DFT results

We ran r²SCAN+rVV10 on the band of the Si-O stretch of O bonded to Ru and Si (one mode per cell) at the reacting site after the step O-H* + RuCpEt(CO)2 → O-Ru(C5H5)(CO)2* + C2H6 on α-cristobalite SiO<sub>2</sub>(101) surface with 4.9 single silanol groups per nm² (computational cell 1.6 nm² in area) (remark: the product may have lower forms) and found that its mean length of the bonds involved in the stretch is 1.601 Å, its Cartesian interatomic force constant along the bond is 29.4 eV/Å² and its contribution of the assigned motion to the band is 79 %.